DFT results

At the r2SCAN+rVV10 level, Ca3Pt (Cmcm) shows an abs. cross section per particle volume (small sphere in water, 400–700 nm) of 47 μm²/μm³ and an abs. cross section per particle volume (small sphere in water, 700–1350 nm) of 6.6 μm²/μm³.
According to r2SCAN, Fe2Co4GaSi (R-3m) has a logarithmic derivative of the magnetic moment with respect to volume of 0.29 and an inverse volume compressibility of 221 GPa.
At the r2SCAN level, SrSnO3 (Cmcm) shows a hole eff. mass (c direction) of 2.9 m_e, an effective hole mass parallel to b of 4.8 m_e and a hole effective mass along a of 5.2 m_e.
At the r2SCAN level, Pd8Ga2Si (C2/m) shows an abs. cross section per particle volume (small sphere in water, 400–700 nm) of 19 μm²/μm³ and an abs. cross section per particle volume (small sphere in water, 700–1350 nm) of 5.3 μm²/μm³.
According to r2SCAN, Sr2IrPdAl4 (Amm2) has a stiffness coefficient c44 of 24.5 GPa, a stiffness coefficient c55 of 28.6 GPa and a stiffness coefficient c66 of 62.8 GPa.
At the r2SCAN level, Na4PuO5 (I4/m) shows a V/N of 12.8 Å3/atom.
At the r2SCAN level, Zr2Nb4Ga3C3 (C2/c) shows a Ga 4p PDOS per atom integrated over occupied states of 2.2, an occupied Ga 4p band center relative to the Fermi level of -2.91 eV, a C 2p PDOS per atom integrated over occupied states of 3.2 and an occupied C 2p band center relative to the Fermi level of -4.33 eV.
According to r2SCAN+rVV10, RbFeS2 (Immm) has a conduction-band density-of-states effective mass of 9.1 m_e, an effective DOS Nc (T = 300 K) of 6.9e+20 cm⁻³, an energy separation to the next conduction band of the same spin of 0.01 eV, a hole mass of 1.2 m_e, a hole density-of-states effective mass of 2.6 m_e and a NV (300 K) of 1.1e+20 cm⁻³.
At the r2SCAN level, ZrCuSiP (P4/nmm) shows a Re(ε) at 633 nm of 8.4 and an imaginary permittivity ε″ at 633 nm of 20.
According to r2SCAN+rVV10, Y3AgS (Pnma) has a V/N of 25.2 Å3/atom.
At the r2SCAN level, NiInSb (F-43m) shows an unscreened free-carrier plasma energy ħω_p of 5.08 eV, a lowest plasmon excitation energy of 14.41 eV, a solar absorptance at zero transmittance of 43 %, a fraction of daylight transmitted by a 10-nm-thick film of 15 % and an average imaginary part of the interband relative permittivity (800–2500 nm) of 16.
At the r2SCAN level, TaCoP (Pnma) shows a bulk modulus B of 265 GPa.
At the r2SCAN level, Mo3NiRh4 (I4/mmm) shows a nearest-neighbour Mo–Rh distance of 2.65 Å and a nearest-neighbour Ni–Rh distance of 2.65 Å.
According to r2SCAN, Tb2ReB6 (Pbam) (remark: metallic, and in good metals electrons carry most of the heat) has a Pugh's ductility index (B/G) of 1.12, a longitudinal sound velocity vL of 6.97 km s⁻¹, a S-wave velocity VS of 4.45 km s⁻¹, a Debye-averaged speed of sound of 4.89 km s⁻¹, a θ_Debye of 656 K and a κ_min of 1.8 W/m-K.
At the r2SCAN level, Ca2Ir2Zn3Sn (Cm) shows a maximum ρλ over the transport axes of 58.5 ×10⁻¹⁶ Ω m².
According to r2SCAN+U+rVV10, CsKVBr6 (Cm) has a spin splitting between the valence band edges of 0.08 eV and a spin splitting between the conduction band edges of 1.02 eV.